First-principles data

- Hg2Ru2O7 (space group Fd-3m), (110) surface: r²SCAN surface energy 0.99 J/m^2
- Ni₂HfSi (space group P6₃/mmc, hexagonal): r²SCAN modulus of elasticity in shear 104 GPa, elastic modulus 264 GPa
- A15 Mo3Al (space group Pm-3n), neutral Mo vacancy: r²SCAN M_tot(with vacancy) − M_tot(pristine) 0.00 μ_B
- Sc5ZrCu4 (space group P4/mmm): r²SCAN modulus of elasticity in shear 44 GPa, elastic modulus 112 GPa
- Sr2OSe (space group P4/nmm): r²SCAN+rVV10 magnetic moment 0.00 μB/atom
- cubic antiperovskite Mg₃SbN: r²SCAN magnetic moment 0.00 μB/atom
- LuNiGa₄ (space group Cmcm, orthorhombic), (010) slab, spin-restricted: r²SCAN surface energy 1.20 J/m^2
- beta-zirconium oxide phosphate: r²SCAN depth of the in-gap state of the self-trapped hole 2.44 eV, self-trapping energy of the hole polaron 0.95 eV, depth of the small hole polaron state localised on oxygen 2.44 eV